Calculated properties

At the r²SCAN+rVV10 level, an AlTi4N3(0001)/body-centered cubic W(111) stack shows a work per unit area to separate the interface into two free surfaces of 4.62 J m⁻², a shortest distance across the interface of 2.48 Å and a work function difference (AlTi4N3 minus W) of 0.627 eV.

According to r²SCAN+rVV10, an AlAs(100)/Bi2O2S(110) stack has a work per unit area to separate the interface into two free surfaces of 0.903 J m⁻², a shortest distance across the interface of 1.76 Å and an interface dipole potential of 2.36 eV.

At the r²SCAN+rVV10 level, a Sn(100)/RhTe(10-10) stack shows a work per unit area to separate the interface into two free surfaces of 1.15 J m⁻², a shortest distance across the interface of 2.72 Å and a work function difference (Sn minus RhTe) of -0.631 eV.

At the r²SCAN+rVV10 level, a Cr(111)/PtSi(101) stack shows a work per unit area to separate the interface into two free surfaces of 4.01 J m⁻², a shortest distance across the interface of 2.42 Å and a work function difference (Cr minus PtSi) of -1.39 eV.